Relaxed structures from a DFT study of AlH2(MeCp) adsorbed on Al-terminated D023-ZrAl3(110)

They can include metastable forms and reference structures, such as a clean host or a free molecule. Learned potentials proposed many of the starting structures, and made any amorphous part.

A slab (Al67C6H9Zr18), relaxed in rev-vdW-DF2 with the first 48 atoms held:
100
Lattice="12.1265 0 0 -0.2084 12.1247 0 0 0 27.5" pbc="T T F"
Al 6.063 0 6
Al 0.993 1.01 6
Al 8.05 2.021 6
Al 2.979 3.031 6
Al 10.036 4.042 6
Al 4.966 5.052 6
Al -0.104 6.062 6
Al 6.952 7.073 6
Al 1.882 8.083 6
Al 8.938 9.094 6
Al 3.869 10.104 6
Al 10.925 11.114 6
Al 3.529 0.505 7.417
Zr 10.662 1.439 7.417
Zr 5.437 2.602 7.417
Al 0.444 3.537 7.417
Al 7.502 4.546 7.417
Zr 2.508 5.481 7.417
Zr 9.41 6.644 7.417
Al 4.416 7.579 7.417
Al 11.474 8.588 7.417
Zr 6.481 9.523 7.417
Zr 1.256 10.685 7.417
Al 8.389 11.62 7.417
Al 6.063 0 8.834
Al 0.993 1.01 8.834
Al 8.05 2.021 8.834
Al 2.979 3.031 8.834
Al 10.036 4.042 8.834
Al 4.966 5.052 8.834
Al -0.104 6.062 8.834
Al 6.952 7.073 8.834
Al 1.882 8.083 8.834
Al 8.938 9.094 8.834
Al 3.869 10.104 8.834
Al 10.925 11.114 8.834
Zr 3.451 0.581 10.25
Al 10.584 1.516 10.25
Al 5.515 2.525 10.25
Zr 0.522 3.46 10.25
Zr 7.423 4.623 10.25
Al 2.43 5.558 10.25
Al 9.488 6.567 10.25
Zr 4.495 7.502 10.25
Zr 11.396 8.665 10.25
Al 6.403 9.599 10.25
Al 1.334 10.608 10.25
Zr 8.467 11.543 10.25
Al 6.064 0.001 11.601
Al 8.049 2.02 11.603
Al 10.036 4.043 11.578
Al -0.099 6.065 11.583
Al 1.88 8.079 11.584
Al 3.865 10.104 11.578
Al 1.001 1.017 11.713
Al 2.967 3.015 11.699
Al 4.983 5.068 11.702
Al 6.95 7.069 11.704
Al 8.951 9.117 11.724
Al 10.904 11.103 11.724
Zr 10.659 1.456 13.05
Zr 5.438 2.604 13.042
Zr 2.522 5.466 13.042
Zr 9.43 6.65 13.04
Zr 6.462 9.529 13.047
Zr 1.249 10.666 13.042
Al 3.471 0.531 13.355
Al 0.53 3.465 13.442
Al 7.466 4.611 13.368
Al 4.49 7.49 13.44
Al 11.403 8.658 13.425
Al 8.4 11.609 13.431
Al 10.076 4.073 14.219
Al -0.082 6.067 14.232
Al 1.877 8.06 14.233
Al 3.836 10.06 14.219
Al 8.134 2.088 14.35
Al 5.787 12.035 14.348
Al 1.006 0.998 14.524
Al 6.969 7.071 14.501
Al 8.937 9.126 14.546
Al 10.891 11.115 14.546
Al 3.005 3 14.565
Al 4.982 5.032 14.593
Al 5.875 2.158 15.74
H 5.897 0.411 16.057
H 7.633 2.148 16.053
H 2.246 4.247 16.938
H 4.276 6.022 16.995
C 3.294 3.995 17.098
C 4.385 4.939 17.078
H 7.701 4.383 17.17
C 3.8 2.748 17.445
H 6.906 5.955 17.44
C 5.561 4.276 17.459
H 3.227 1.831 17.572
C 5.239 2.87 17.618
C 6.894 4.892 17.722
H 5.819 2.206 18.266
H 7.143 4.82 18.794

A slab (Al67C6H9Zr18), relaxed in rev-vdW-DF2 with the first 48 atoms held:
100
Lattice="12.1265 0 0 -0.2084 12.1247 0 0 0 27.5" pbc="T T F"
Al 6.063 0 6
Al 0.993 1.01 6
Al 8.05 2.021 6
Al 2.979 3.031 6
Al 10.036 4.042 6
Al 4.966 5.052 6
Al -0.104 6.062 6
Al 6.952 7.073 6
Al 1.882 8.083 6
Al 8.938 9.094 6
Al 3.869 10.104 6
Al 10.925 11.114 6
Al 3.529 0.505 7.417
Zr 10.662 1.439 7.417
Zr 5.437 2.602 7.417
Al 0.444 3.537 7.417
Al 7.502 4.546 7.417
Zr 2.508 5.481 7.417
Zr 9.41 6.644 7.417
Al 4.416 7.579 7.417
Al 11.474 8.588 7.417
Zr 6.481 9.523 7.417
Zr 1.256 10.685 7.417
Al 8.389 11.62 7.417
Al 6.063 0 8.834
Al 0.993 1.01 8.834
Al 8.05 2.021 8.834
Al 2.979 3.031 8.834
Al 10.036 4.042 8.834
Al 4.966 5.052 8.834
Al -0.104 6.062 8.834
Al 6.952 7.073 8.834
Al 1.882 8.083 8.834
Al 8.938 9.094 8.834
Al 3.869 10.104 8.834
Al 10.925 11.114 8.834
Zr 3.451 0.581 10.25
Al 10.584 1.516 10.25
Al 5.515 2.525 10.25
Zr 0.522 3.46 10.25
Zr 7.423 4.623 10.25
Al 2.43 5.558 10.25
Al 9.488 6.567 10.25
Zr 4.495 7.502 10.25
Zr 11.396 8.665 10.25
Al 6.403 9.599 10.25
Al 1.334 10.608 10.25
Zr 8.467 11.543 10.25
Al 6.066 0.002 11.585
Al 8.047 2.017 11.585
Al 10.037 4.04 11.582
Al -0.104 6.07 11.596
Al 1.875 8.083 11.591
Al 3.87 10.103 11.588
Al 0.994 1.008 11.702
Al 2.965 3.019 11.713
Al 4.977 5.066 11.711
Al 6.956 7.073 11.7
Al 8.961 9.111 11.725
Al 10.91 11.092 11.724
Zr 10.643 1.438 13.041
Zr 2.497 5.492 13.049
Zr 9.434 6.629 13.041
Zr 6.482 9.543 13.042
Zr 1.273 10.662 13.043
Zr 5.431 2.608 13.066
Al 3.474 0.539 13.404
Al 0.519 3.448 13.388
Al 7.467 4.6 13.4
Al 4.51 7.503 13.382
Al 11.45 8.612 13.367
Al 8.461 11.55 13.419
Al 6.067 0.009 14.24
Al 8.041 2.017 14.24
Al 10.044 4.03 14.225
Al 3.879 10.095 14.236
Al -0.094 6.03 14.316
Al 1.924 8.07 14.303
Al 0.979 0.979 14.492
Al 6.985 7.088 14.49
Al 8.979 9.097 14.543
Al 10.922 11.077 14.541
Al 2.995 2.951 14.622
Al 5.052 5.038 14.615
Al 2.725 5.289 15.814
H 2.753 3.544 16.269
H 4.465 5.29 16.263
H 10.911 7.032 16.649
H 0.582 9.039 16.557
C 11.981 6.926 16.833
C 0.81 8.003 16.805
H 0.379 3.614 17.231
H 10.923 4.434 17.278
C 0.478 5.776 17.326
C 2.033 7.516 17.254
H 2.95 8.089 17.388
C 1.881 6.098 17.54
C 11.956 4.471 17.654
H 2.49 5.578 18.287
H 11.922 4.323 18.747

A slab (Al67C6H9Zr18), relaxed in rev-vdW-DF2 with the first 48 atoms held:
100
Lattice="12.1265 0 0 -0.2084 12.1247 0 0 0 27.5" pbc="T T F"
Al 6.063 0 6
Al 0.993 1.01 6
Al 8.05 2.021 6
Al 2.979 3.031 6
Al 10.036 4.042 6
Al 4.966 5.052 6
Al -0.104 6.062 6
Al 6.952 7.073 6
Al 1.882 8.083 6
Al 8.938 9.094 6
Al 3.869 10.104 6
Al 10.925 11.114 6
Al 3.529 0.505 7.417
Zr 10.662 1.439 7.417
Zr 5.437 2.602 7.417
Al 0.444 3.537 7.417
Al 7.502 4.546 7.417
Zr 2.508 5.481 7.417
Zr 9.41 6.644 7.417
Al 4.416 7.579 7.417
Al 11.474 8.588 7.417
Zr 6.481 9.523 7.417
Zr 1.256 10.685 7.417
Al 8.389 11.62 7.417
Al 6.063 0 8.834
Al 0.993 1.01 8.834
Al 8.05 2.021 8.834
Al 2.979 3.031 8.834
Al 10.036 4.042 8.834
Al 4.966 5.052 8.834
Al -0.104 6.062 8.834
Al 6.952 7.073 8.834
Al 1.882 8.083 8.834
Al 8.938 9.094 8.834
Al 3.869 10.104 8.834
Al 10.925 11.114 8.834
Zr 3.451 0.581 10.25
Al 10.584 1.516 10.25
Al 5.515 2.525 10.25
Zr 0.522 3.46 10.25
Zr 7.423 4.623 10.25
Al 2.43 5.558 10.25
Al 9.488 6.567 10.25
Zr 4.495 7.502 10.25
Zr 11.396 8.665 10.25
Al 6.403 9.599 10.25
Al 1.334 10.608 10.25
Zr 8.467 11.543 10.25
Al 8.048 2.021 11.581
Al 10.043 4.041 11.597
Al -0.105 6.055 11.591
Al 1.881 8.084 11.588
Al 3.87 10.107 11.585
Al 5.851 12.122 11.585
Al 1.01 1.033 11.725
Al 2.957 3.015 11.724
Al 4.963 5.053 11.702
Al 6.94 7.058 11.713
Al 8.952 9.105 11.711
Al 10.925 11.118 11.7
Zr 10.646 1.463 13.041
Zr 5.435 2.582 13.041
Zr 2.484 5.497 13.044
Zr 1.276 10.687 13.042
Zr 9.42 6.632 13.05
Zr 6.487 9.517 13.066
Al 3.457 0.575 13.419
Al 0.467 3.513 13.368
Al 7.411 4.619 13.388
Al 4.451 7.525 13.404
Al 11.397 8.68 13.381
Al 8.444 11.586 13.4
Al 8.037 2.028 14.224
Al 1.872 8.093 14.237
Al 3.877 10.107 14.24
Al 5.851 12.116 14.24
Al 10.002 4.049 14.319
Al 12.008 6.103 14.301
Al 0.995 1.05 14.544
Al 2.942 3.027 14.542
Al 4.934 5.037 14.492
Al 10.939 11.148 14.49
Al 6.872 7.087 14.622
Al 8.923 9.18 14.615
Al 9.213 6.857 15.815
H 7.467 6.859 16.269
H 9.187 8.596 16.263
H 0.845 4.726 16.559
H 10.968 2.923 16.652
C 10.859 3.993 16.832
C 11.935 4.951 16.81
H 7.547 4.495 17.195
H 8.38 2.922 17.292
C 9.707 4.615 17.325
C 11.445 6.172 17.26
H -0.11 7.089 17.397
C 10.026 6.017 17.542
C 8.401 3.963 17.645
H 9.504 6.624 18.289
H 8.234 3.953 18.735

A slab (Al67C6H9Zr18), relaxed in rev-vdW-DF2 with the first 48 atoms held:
100
Lattice="12.1265 0 0 -0.2084 12.1247 0 0 0 27.5" pbc="T T F"
Al 6.063 0 6
Al 0.993 1.01 6
Al 8.05 2.021 6
Al 2.979 3.031 6
Al 10.036 4.042 6
Al 4.966 5.052 6
Al -0.104 6.062 6
Al 6.952 7.073 6
Al 1.882 8.083 6
Al 8.938 9.094 6
Al 3.869 10.104 6
Al 10.925 11.114 6
Al 3.529 0.505 7.417
Zr 10.662 1.439 7.417
Zr 5.437 2.602 7.417
Al 0.444 3.537 7.417
Al 7.502 4.546 7.417
Zr 2.508 5.481 7.417
Zr 9.41 6.644 7.417
Al 4.416 7.579 7.417
Al 11.474 8.588 7.417
Zr 6.481 9.523 7.417
Zr 1.256 10.685 7.417
Al 8.389 11.62 7.417
Al 6.063 0 8.834
Al 0.993 1.01 8.834
Al 8.05 2.021 8.834
Al 2.979 3.031 8.834
Al 10.036 4.042 8.834
Al 4.966 5.052 8.834
Al -0.104 6.062 8.834
Al 6.952 7.073 8.834
Al 1.882 8.083 8.834
Al 8.938 9.094 8.834
Al 3.869 10.104 8.834
Al 10.925 11.114 8.834
Zr 3.451 0.581 10.25
Al 10.584 1.516 10.25
Al 5.515 2.525 10.25
Zr 0.522 3.46 10.25
Zr 7.423 4.623 10.25
Al 2.43 5.558 10.25
Al 9.488 6.567 10.25
Zr 4.495 7.502 10.25
Zr 11.396 8.665 10.25
Al 6.403 9.599 10.25
Al 1.334 10.608 10.25
Zr 8.467 11.543 10.25
Al 6.066 0.001 11.578
Al 8.054 2.023 11.576
Al 10.034 4.037 11.582
Al 12.018 6.063 11.578
Al 1.883 8.083 11.602
Al 3.868 10.103 11.603
Al 1.009 1.026 11.706
Al 2.976 3.028 11.705
Al 4.978 5.075 11.723
Al 6.931 7.062 11.724
Al 8.948 9.102 11.715
Al 10.911 11.097 11.705
Zr 10.674 1.424 13.05
Zr 5.455 2.608 13.04
Zr 2.489 5.486 13.048
Zr 9.402 6.625 13.042
Zr 6.479 9.539 13.049
Zr 1.26 10.682 13.036
Al 11.419 8.612 13.346
Al 3.484 0.57 13.375
Al 0.52 3.444 13.447
Al 7.425 4.62 13.427
Al 4.425 7.569 13.426
Al 8.471 11.55 13.436
Al 6.102 0.029 14.219
Al 8.064 2.029 14.218
Al 10.028 4.023 14.229
Al 11.989 6.018 14.219
Al 3.955 10.17 14.348
Al 1.811 7.997 14.352
Al 2.998 3.032 14.505
Al 4.961 5.088 14.545
Al 6.915 7.077 14.546
Al 8.956 9.084 14.53
Al 0.996 0.981 14.617
Al 10.947 11.075 14.55
Al 1.699 10.256 15.74
H 3.467 10.217 16.036
H 1.711 8.504 16.056
H 9.85 1.18 16.549
H 0.465 2.077 17.029
C 0.537 0.994 17.142
C 1.721 0.275 17.349
H 2.733 0.68 17.33
C 11.539 0.112 17.359
C 10.111 0.547 17.413
H 9.215 11.813 17.427
C 1.166 11.021 17.609
C 11.838 10.972 17.627
H 11.247 10.086 17.859
H 1.791 10.367 18.226
H 9.93 1.145 18.323

A slab (Al67C6H9Zr18), relaxed in rev-vdW-DF2 with the first 48 atoms held:
100
Lattice="12.1265 0 0 -0.2084 12.1247 0 0 0 27.5" pbc="T T F"
Al 6.063 0 6
Al 0.993 1.01 6
Al 8.05 2.021 6
Al 2.979 3.031 6
Al 10.036 4.042 6
Al 4.966 5.052 6
Al -0.104 6.062 6
Al 6.952 7.073 6
Al 1.882 8.083 6
Al 8.938 9.094 6
Al 3.869 10.104 6
Al 10.925 11.114 6
Al 3.529 0.505 7.417
Zr 10.662 1.439 7.417
Zr 5.437 2.602 7.417
Al 0.444 3.537 7.417
Al 7.502 4.546 7.417
Zr 2.508 5.481 7.417
Zr 9.41 6.644 7.417
Al 4.416 7.579 7.417
Al 11.474 8.588 7.417
Zr 6.481 9.523 7.417
Zr 1.256 10.685 7.417
Al 8.389 11.62 7.417
Al 6.063 0 8.834
Al 0.993 1.01 8.834
Al 8.05 2.021 8.834
Al 2.979 3.031 8.834
Al 10.036 4.042 8.834
Al 4.966 5.052 8.834
Al -0.104 6.062 8.834
Al 6.952 7.073 8.834
Al 1.882 8.083 8.834
Al 8.938 9.094 8.834
Al 3.869 10.104 8.834
Al 10.925 11.114 8.834
Zr 3.451 0.581 10.25
Al 10.584 1.516 10.25
Al 5.515 2.525 10.25
Zr 0.522 3.46 10.25
Zr 7.423 4.623 10.25
Al 2.43 5.558 10.25
Al 9.488 6.567 10.25
Zr 4.495 7.502 10.25
Zr 11.396 8.665 10.25
Al 6.403 9.599 10.25
Al 1.334 10.608 10.25
Zr 8.467 11.543 10.25
Al 6.066 0.005 11.583
Al 8.045 2.019 11.584
Al 10.036 4.038 11.579
Al -0.104 6.063 11.602
Al 1.882 8.083 11.603
Al 3.871 10.105 11.579
Al 1 1.018 11.713
Al 2.964 3.017 11.698
Al 4.981 5.068 11.699
Al 6.947 7.068 11.709
Al 8.961 9.105 11.724
Al 10.914 11.093 11.724
Zr 10.643 1.433 13.043
Zr 5.421 2.616 13.044
Zr 2.51 5.48 13.037
Zr 9.415 6.625 13.05
Zr 6.487 9.542 13.042
Zr 1.273 10.681 13.05
Al 3.457 0.587 13.441
Al 0.471 3.481 13.354
Al 7.412 4.619 13.445
Al 4.477 7.547 13.361
Al 11.465 8.597 13.433
Al 8.461 11.55 13.426
Al 6.068 0.022 14.233
Al 8.027 2.016 14.234
Al 9.995 4.01 14.221
Al 3.898 10.144 14.221
Al 11.943 5.994 14.352
Al 1.947 8.165 14.352
Al 0.981 1.024 14.524
Al 6.945 7.089 14.515
Al 8.973 9.092 14.545
Al 10.928 11.081 14.546
Al 2.949 3.055 14.56
Al 4.936 5.074 14.583
Al 2.089 5.897 15.74
H 0.329 5.902 16.045
H 2.033 7.66 16.042
H 4.076 2.35 16.981
H 5.836 4.397 16.973
C 3.825 3.398 17.144
C 4.757 4.49 17.107
C 2.579 3.902 17.517
C 4.073 5.656 17.478
H 4.51 6.649 17.592
H 1.667 3.322 17.664
C 2.684 5.335 17.722
H 0.731 5.848 18.53
H 1.881 7.201 18.507
C 1.788 6.117 18.663
H 2.066 5.899 19.707
